Calculated properties

Crystal  Symmetry  Method  Total magnetic moment per atom [μB per atom]
TlHgF6  P-1, no. 2  r²SCAN+rVV10  0.00